Simulation summary

formula  symmetry  system  experimental value  functional  remark  result
LiAgTa2O6  R3  -1% biaxial strain in the (0001) plane  -  DFT-PBE  -  strain normal to the (0001) plane 0.713 %
Ti2CN  R-3m, No. 166  at 2.5 GPa  -  DFT-PBEsol  -  lattice constant a 2.994 Å; lattice constant c 14.69 Å; density 5.318 g/cm³; mean distance to the nearest neighbour 2.117 Å; shortest distance from Ti to its first shell of neighbours 2.115 Å; longest distance from Ti to its first shell of neighbours 2.122 Å
Ga3PAs2  Imm2  -  -  r2SCAN+D3(BJ)  -  calculated band gap 1.47 eV
TaVO4  Cmmm  -  -  DFT-r2SCAN  -  density of states at the Fermi level 0.326 states/eV per atom; spin polarisation near the Fermi level 100 %; largest spin moment on one atom 1.832 μB
OsSbS  P21/c  +4.5% uniaxial strain along [100]  -  DFT (LDA)  doubtful  hole mass (harmonic mean over directions) 0.588 m_e
CdBe5O6  Cm, No. 8  -  -  DFT-r2SCAN  doubtful: it includes the strain energy of another functional's geometry  formation energy -2.53 eV per atom
VHfO4  I41md, No. 109  -  -  SevenNet-l3i5 (machine-learned potential)  -  lowest optical phonon at the zone centre (negative if imaginary) 97.61 cm⁻¹
O3-type CoNaO2  -  uniaxial strain ∥ [1-100]: +1%  -  WC  doubtful  hole mass (harmonic mean over directions) 4.544 m_e
ScTaO4  Pc  -  -  SevenNet-l3i5 (machine-learned potential)  -  formation energy -3.15 eV per atom
C15 YFe2  Fd-3m  -4.5% biaxial strain in the (111) plane  unstrained YFe2 (MgCu2 type, Fd-3m): ordered moment 1.77 μB (for Fe)  DFT-PBE  -  density of states within about 0.2 eV of the Fermi level 0.937 states/eV per atom; spin polarisation near the Fermi level -1.49 %; largest spin moment on one atom 1.794 μB; mean in-plane stress, positive in tension -10.04 GPa
MoSnS4  Imma, No. 74  -  -  SevenNet-0 (machine-learned potential)  -  bulk modulus 28 GPa
Ge3Si  R-3m  +3% biaxial strain in the (0001) plane  -  Tersoff (force field)  -  volume 23.0 Å³ per atom
Pb5SSe4  I4/mmm, No. 139  -0.75% equibiaxial strain in (110)  -  GFN1-xTB (tight binding)  -  volume 25.0 Å³ per atom
t-HfO2  -  -  -  DFT-PBE  -  lowest optical phonon at the zone centre (negative if imaginary) -42.98 cm⁻¹
LuYSi2O7  C2, No. 5  uniaxial strain ∥ [001]: +0.8%  -  DFT-PBE  doubtful  hole mass (harmonic mean over directions) 2.671 m_e
filled skutterudite Fe4GdP12  -  -  -  PBE+U  -  net magnetic moment 0.39 μB per atom